DFT results

Compound  Case  Theory  Remark  Result
self-trapped holes (a peroxide at charge +2) in amorphous In-Ga oxide (In:Ga = 1:5)  on atoms within a few Å of an O site at the VBM, initially bonded to Ga (1.85 Å), Ga (1.90 Å) and In (2.23 Å)  HSE06  a learned potential made the glass; not checked against measurements, and a related check on crystals missed; one site in one model  transition level below conduction band (+2/0) 2.26 eV; transition level above valence band (+2/0) 1.01 eV
Bi replacing B next to a vacant N site in a free-standing h-BN monolayer  -  r²SCAN+rVV10 + SOC  the conduction band edge is a weakly bound state; such values missed their lab check  transition level below conduction band (+1/0) 4.01 eV; transition level below conduction band (0/-1) 1.91 eV
O-site N dopant in amorphous InGaZnO (In/Ga/Zn = 2/3/1)  on O site, pre-defect bond distances 1.98 Å to Ga and 2.14/2.20/2.28 Å to In  DD-PBE0  a learned potential made the glass; not checked against measurements, and a related check on crystals missed; a single hole may be bound too weakly; one site in one model  transition level below conduction band (+1/0) -0.01 eV; transition level above valence band (+1/0) 3.49 eV